Calculated properties

BaHf(BO3)2 (R-3c, no. 167)
functional: r2SCAN shifted to the HSE06 gap
direct absorption onset at α = 1 μm⁻¹: 7.15 eV
calculated onset energy in excess of the band gap Eg: 0.55 eV
direct absorption onset at α = 10 μm⁻¹: 7.35 eV
direct contribution to the absorption coefficient at 589 nm: 0.00 per μm
photovoltaic efficiency limit of a 0.5 μm film from direct optical transitions: 0.0 %

Ba2P6O17 (P21, no. 4)
functional: r2SCAN shifted to the HSE06 gap
direct absorption onset at α = 1 μm⁻¹: 8.19 eV
calculated onset energy in excess of the band gap Eg: 0.74 eV
direct absorption onset at α = 10 μm⁻¹: 9.11 eV
direct contribution to the absorption coefficient at 589 nm: 0.00 per μm
photovoltaic efficiency limit of a 0.5 μm film from direct optical transitions: 0.0 %

PtH2Cl6 (C2/c, no. 15)
functional: r2SCAN+rVV10 shifted to the HSE06 gap
direct absorption onset at α = 1 μm⁻¹: 2.91 eV
calculated onset energy in excess of the band gap Eg: 0.04 eV
direct absorption onset at α = 10 μm⁻¹: 2.99 eV
direct contribution to the absorption coefficient at 589 nm: 0.00 per μm
photovoltaic efficiency limit of a 0.5 μm film from direct optical transitions: 5.6 %

FrBiO2 (C2/c, no. 15)
functional: r2SCAN+rVV10 shifted to the HSE06 gap
direct absorption onset at α = 1 μm⁻¹: 3.53 eV
calculated onset energy in excess of the band gap Eg: 0.11 eV
direct absorption onset at α = 10 μm⁻¹: 4.14 eV
direct contribution to the absorption coefficient at 589 nm: 0.00 per μm
photovoltaic efficiency limit of a 0.5 μm film from direct optical transitions: 0.9 %

Rb2ZrTe3O12 (R-3m)
functional: r2SCAN shifted to the HSE06 gap
direct absorption onset at α = 1 μm⁻¹: 4.32 eV
calculated onset energy in excess of the band gap Eg: 0.77 eV
direct absorption onset at α = 10 μm⁻¹: 4.71 eV
direct contribution to the absorption coefficient at 589 nm: 0.00 per μm
photovoltaic efficiency limit of a 0.5 μm film from direct optical transitions: 0.0 %

Ca3PbSe4 (Cmmm, no. 65)
functional: r2SCAN+rVV10 shifted to the HSE06 gap
direct absorption onset at α = 1 μm⁻¹: 3.11 eV
calculated onset energy in excess of the band gap Eg: 0.17 eV
direct absorption onset at α = 10 μm⁻¹: 3.68 eV
direct contribution to the absorption coefficient at 589 nm: 0.00 per μm
photovoltaic efficiency limit of a 0.5 μm film from direct optical transitions: 3.6 %

RbTlZnBr4 (P21/m, no. 11)
functional: r2SCAN shifted to the HSE06 gap+SOC
direct absorption onset at α = 1 μm⁻¹: 4.54 eV
calculated onset energy in excess of the band gap Eg: 0.10 eV
direct absorption onset at α = 10 μm⁻¹: 4.71 eV
direct contribution to the absorption coefficient at 589 nm: 0.00 per μm
photovoltaic efficiency limit of a 0.5 μm film from direct optical transitions: 0.0 %

Ba3CdTa2O9 (P-3m1)
functional: r2SCAN shifted to the HSE06 gap
direct absorption onset at α = 1 μm⁻¹: 5.34 eV
calculated onset energy in excess of the band gap Eg: 0.22 eV
direct absorption onset at α = 10 μm⁻¹: 5.59 eV
direct contribution to the absorption coefficient at 589 nm: 0.00 per μm
photovoltaic efficiency limit of a 0.5 μm film from direct optical transitions: 0.0 %

MgBr2 (R-3m)
functional: r2SCAN+rVV10 shifted to the HSE06 gap
direct absorption onset at α = 1 μm⁻¹: 5.71 eV
calculated onset energy in excess of the band gap Eg: 0.11 eV
direct absorption onset at α = 10 μm⁻¹: 6.51 eV
direct contribution to the absorption coefficient at 589 nm: 0.00 per μm
photovoltaic efficiency limit of a 0.5 μm film from direct optical transitions: 0.0 %

CaHg2Cl6 (P-1, no. 2)
functional: r2SCAN+rVV10 shifted to the HSE06 gap
direct absorption onset at α = 1 μm⁻¹: 4.37 eV
calculated onset energy in excess of the band gap Eg: 0.38 eV
direct absorption onset at α = 10 μm⁻¹: 4.93 eV
direct contribution to the absorption coefficient at 589 nm: 0.00 per μm
photovoltaic efficiency limit of a 0.5 μm film from direct optical transitions: 0.0 %

CaPaCl6 (C2/m, no. 12)
functional: r2SCAN+rVV10 shifted to the HSE06 gap
direct absorption onset at α = 1 μm⁻¹: 4.55 eV
calculated onset energy in excess of the band gap Eg: 1.28 eV
direct absorption onset at α = 10 μm⁻¹: 6.43 eV
direct contribution to the absorption coefficient at 589 nm: 0.00 per μm
photovoltaic efficiency limit of a 0.5 μm film from direct optical transitions: 0.3 %

barium hexafluorostannate (Cmme, no. 67)
functional: r2SCAN shifted to the HSE06 gap
direct absorption onset at α = 1 μm⁻¹: 7.02 eV
calculated onset energy in excess of the band gap Eg: 0.12 eV
direct absorption onset at α = 10 μm⁻¹: 7.55 eV
direct contribution to the absorption coefficient at 589 nm: 0.00 per μm
photovoltaic efficiency limit of a 0.5 μm film from direct optical transitions: 0.0 %

K5H4Br (R-3m, no. 166)
functional: r2SCAN+rVV10 shifted to the HSE06 gap
direct absorption onset at α = 1 μm⁻¹: 4.67 eV
calculated onset energy in excess of the band gap Eg: 0.04 eV
direct absorption onset at α = 10 μm⁻¹: 4.72 eV
direct contribution to the absorption coefficient at 589 nm: 0.00 per μm
photovoltaic efficiency limit of a 0.5 μm film from direct optical transitions: 0.0 %

Ba2PO3N (Pnma, no. 62)
functional: r2SCAN shifted to the HSE06 gap
direct absorption onset at α = 1 μm⁻¹: 5.11 eV
calculated onset energy in excess of the band gap Eg: 0.16 eV
direct absorption onset at α = 10 μm⁻¹: 5.72 eV
direct contribution to the absorption coefficient at 589 nm: 0.00 per μm
photovoltaic efficiency limit of a 0.5 μm film from direct optical transitions: 0.0 %

Rb2PaI5Br (I4mm, no. 107)
functional: r2SCAN+rVV10 shifted to the HSE06 gap
direct absorption onset at α = 1 μm⁻¹: 4.22 eV
calculated onset energy in excess of the band gap Eg: 0.99 eV
direct absorption onset at α = 10 μm⁻¹: 5.22 eV
direct contribution to the absorption coefficient at 589 nm: 0.00 per μm
photovoltaic efficiency limit of a 0.5 μm film from direct optical transitions: 0.1 %

LaBiO2Se (P21/m)
functional: r2SCAN shifted to the HSE06 gap
direct absorption onset at α = 1 μm⁻¹: 3.51 eV
calculated onset energy in excess of the band gap Eg: 0.41 eV
direct absorption onset at α = 10 μm⁻¹: 3.74 eV
direct contribution to the absorption coefficient at 589 nm: 0.00 per μm
photovoltaic efficiency limit of a 0.5 μm film from direct optical transitions: 1.1 %